Computed values

1. individual Ru adatom on Cu(100) at +3% (tensile) in-plane biaxial strain: transition-state theory on RPBE with r2SCAN+rVV10's prefactor (remark: not checked against measurements; the adatom is metastable, as it's lower once it enters or rearranges the surface; the prefactor is assumed, and may be tenfold off) exchange rate per path with a surface atom at 25 °C 2.7e+06 s⁻¹, exchange rate per path with a surface atom at 100 °C 4.6e+07 s⁻¹, exchange rate per path with a surface atom at 250 °C 1.2e+09 s⁻¹, exchange rate per path with a surface atom at 400 °C 7.1e+09 s⁻¹